Calculated properties

| Formula | Space group | Case | Method | Remark | Result | lab value |
|---|---|---|---|---|---|---|
| Ca3La4O9 | R3 | holes | HSE06+SOC | - | S at carrier concentration 1e+18 cm⁻³ and T = 900 K 802 uV/K; S at carrier concentration 1e+19 cm⁻³ and T = 900 K 604 uV/K; S at carrier concentration 1e+20 cm⁻³ and T = 900 K 406 uV/K; S at carrier concentration 1e+21 cm⁻³ and T = 900 K 208 uV/K | - |
| α-Zr | P63/mmc | - | r2SCAN meta-GGA | - | mean coefficient of linear thermal expansion at 100 K 4.4 ppm/°C; mean coefficient of linear thermal expansion at 200 K 5.7 ppm/°C; mean coefficient of linear thermal expansion at 300 K 6.0 ppm/°C; mean coefficient of linear thermal expansion at 400 K 6.2 ppm/°C; mean coefficient of linear thermal expansion at 500 K 6.3 ppm/°C; mean coefficient of linear thermal expansion at 700 K 6.4 ppm/°C | linear thermal expansion coefficient 5.8 10⁻⁶/K (alpha, hcp, 293 to 373 K) |
| triiron silicide (Fe<sub>3</sub>Si) | Fm-3m, #225 | at 600 K | r2SCAN meta-GGA | metallic, and in good metals electrons carry most of the heat; by PBEsol, their part is 28 W/(m K) at 300 K; the lattice part leaves out scattering by electrons, so may be too high | lattice heat conductivity 6.3 W/m·K; lattice contribution to thermal conductivity in the isotopically pure limit 6.3 W/m·K; lattice thermal conductivity including grain-boundary scattering (100 nm grains) 6.0 W/m·K; lattice thermal diffusivity 1.7 mm²/s; C<sub>V</sub>/V 3.62 MJ/(m³ K); heat-capacity-weighted phonon–phonon linewidth in per cent of frequency 3.7 | - |
| clinopyroxene zinc metasilicate | - | at 600 K | r2SCAN meta-GGA | - | median mean free path of heat-carrying phonons 2.0 nm; median group velocity v<sub>g</sub> of the heat carriers 3.0 km s⁻¹; median relaxation time of heat-carrying phonons 0.82 ps | - |
| K<sub>2</sub>LiAlH<sub>6</sub> | R-3m, #166 | - | r2SCAN meta-GGA | - | optical dielectric constant 3.14; ε<sub>ion</sub> 4.58; refractive index 1.77; birefringence δ 0.014; below-gap reflectance 0.078; electronic polarisability 12.1 Å³ per formula unit | - |
| CsLi(NH<sub>2</sub>)<sub>2</sub> | P6<sub>2</sub>22, #180 | - | r2SCAN meta-GGA | without LO-TO splitting | highest-frequency Γ mode without LO–TO splitting 3495 cm^-1 | - |
| BiSnIrO<sub>6</sub> | P-31c, #163 | - | r2SCAN meta-GGA | has imaginary modes; without LO-TO splitting | highest-frequency Γ mode without LO–TO splitting 648 cm^-1 | - |
| Li2FeSiO4 | Pmn21 | at 300 K | r2SCAN+U | - | upper cut-off frequency enclosing 50% of the integrated spectral thermal conductivity κ(ω) 69 cm^-1; upper cut-off frequency enclosing 90% of the integrated spectral thermal conductivity κ(ω) 182 cm^-1 | - |